{"compound": "polar orthorhombic HfO2", "space_group": "Pca21", "system": "Ta(Hf)–N(O) pair, charge +1, spin 1/2, on the O site with 3 Hf at a mean 2.10 Å, about C1 symmetry, nucleus: Hf with 6 O at 2.03 to 2.24 Å and 1 N at 2.25 Å, 2.25 Å from the atom with the most spin", "method": "PBEsol on HSE06 geometries", "remark": "hardly checked against measurements for such a metal; the electron may be partly the host's own; the isotropic part lacks core polarization", "¹⁷⁷Hf isotropic hyperfine parameter a_iso [MHz]": -12.3, "dipolar ¹⁷⁷Hf hyperfine coupling constant T (A∥ = a_iso + 2T) [MHz]": -0.43}